First-principles data

According to RPBE ΔSCF on r2SCAN+rVV10 geometries, a C atom (bonded to 3 H and N; one of 8 alike) of intact adsorbed Hf(NMe2)4 on clean C54-TiSi2(001) (surface coverage 0.64 nm⁻²) (remark: its lab check passed, but had no case like this; the thin slab distorts; the surface is metastable, as it has a lower form) has a core-level C 1s binding energy (from the Fermi level, calibrated to one measured line) of 285.52 eV.
According to r²SCAN, a single F-for-O substitution in an amorphous oxide with cation composition In:Ga:Zn = 10:1:1 (site: O, original bonds: O–Ga 1.86 Å, O–Ga 1.87 Å, O–Zn 1.97 Å) (remark: a learned potential made the glass; not checked against measurements; one site in one model) has a reaction energy of filling the O vacancy (negative if favourable) (from ½F2, charge 0 when empty and +1 when filled, Fermi level at the conduction band minimum) of -5.43 eV and a reaction energy of filling the O vacancy (negative if favourable) (from ½F2, charge +2 when empty and +1 when filled, Fermi level at the conduction band minimum) of -3.33 eV.
According to RPBE-D3//r2SCAN+rVV10, SiH2 adsorbed on the hydrogen-terminated Si0.5Ge0.5(100) surface with a (2×1) dimer reconstruction and a single H on each dimer atom (coverage 0.82 per nm², reacted: its Si on 1 Ge and 1 Si, inserted into a surface bond, and in the surface 1 Ge-Si bond opened) (remark: not checked against measurements; one random arrangement of the alloy) has a reactive adsorption energy from the gas (negative if exothermic) of -2.97 eV.
According to HSE06, Ge on Zr's site next to interstitial O in monoclinic ZrO2 (P21/c) (in its lowest form at each charge) (remark: not checked against measurements) has a lowest principal value of the elastic dipole (positive if it expands the crystal) (charge 0) of 0.8 eV, a middle principal value of the elastic dipole (positive if it expands the crystal) (charge 0) of 13.6 eV and a highest principal value of the elastic dipole (positive if it expands the crystal) (charge 0) of 14.2 eV.
According to r²SCAN, interstitial Pt in wurtzite GaN (P63mc) (charge +2, atom: N with 1 Pt at 1.81 Å and 2 Ga at 1.89 to 1.97 Å, 1.8 Å from the defect) has a Bader charge of N (ground state) of -1.05 e.
According to scalar-relativistic MP2, the isolated neutral Fe–Ag diatomic system (lowest-energy state found, zero impact parameter, as a function of c.m. collision energy) (remark: not checked against measurements) has a distance of closest approach (at 3 eV) of 1.789 Å, a distance of closest approach (at 10 eV) of 1.577 Å, a distance of closest approach (at 100 eV) of 1.052 Å, a distance of closest approach (at 300 eV) of 0.819 Å, a distance of closest approach (at 1000 eV) of 0.605 Å and a distance of closest approach (at 3000 eV) of 0.430 Å.
At the optB88-vdW//rev-vdW-DF2 level, a Me-amd overlayer on the mixed Co/Si-terminated (100) face of CoSi (1.56 nm² cell, Me-amd: N,N'-dimethylacetamidinate) (remark: not checked against measurements; at best metastable in rev-vdW-DF2; a forced packing, past saturation) shows a mean formation energy per adsorbate (4.5 per nm², against CH4(g), NH3(g) and H2(g)) of 3.53 eV.
At the r²SCAN level, the Σ5 [001](210) symmetrical tilt boundary in face-centered cubic silver shows a shortest Ag-Ag distance of 2.69 Å.
According to scalar-relativistic MP2, the isolated neutral V–Sb diatomic system (lowest electronic state found, relative to the separated-atom limit) (remark: not checked against measurements; less sure, as one determinant describes the pair poorly) has an interaction energy (2.4 Å apart) of -0.929 eV.
According to ωB97X-D3(BJ), gaseous SnCl2(PMe3)⁺ (doublet, cation of: dichloro(trimethylphosphine)tin) has a zero-point energy of 3.207 eV.
According to r2SCAN ΔSCF on r2SCAN+rVV10 geometries, a C atom (bonded to 2 H and 2 C; one of 2 alike) of intact adsorbed BuOH on adsorbate-free Cu(111) (surface coverage 1.14 nm⁻²) (remark: not checked against measurements) has an initial-state part of the C 1s shift (relative to C bonded to 2 H and 2 C in gaseous BuOH, 1.52 and 1.52 Å from its heavy neighbours, after adding the adsorbate-free surface's work function) of 1.15 eV.
According to r2SCAN with HSE06 band edges, Sb on Ca's site in CaF2 (Fm-3m) (in the growth that favours it most, with chemical potentials relative to the elements of 0 eV for Sb and -6.09 eV for Ca) (remark: not checked against measurements) has a formation energy with Fermi level at valence band top (charge +1) of -4.14 eV, a formation energy with Fermi level at valence band top (charge 0) of 2.71 eV, a formation energy with Fermi level at valence band top (charge -1) of 9.47 eV, a formation energy with Fermi level at valence band top (charge -2) of 16.81 eV and a formation energy with Fermi level in mid gap of 0.58 eV.